DFT results

DFT-r2SCAN run on K6Na6BiAs3 [Cm] (remark: doubtful) finished: hole eff. mass (directional harmonic avg.) = 0.426 m_e